DFT results

| compound | symmetry | case | method | average volume per atom [Å³/atom] |
|---|---|---|---|---|
| NbOsAs | F-43m | - | HSE | 18 |
| rhombohedral CGeSi6 | R3m, rhombohedral | pressurized to 15 GPa | LDA | 16 |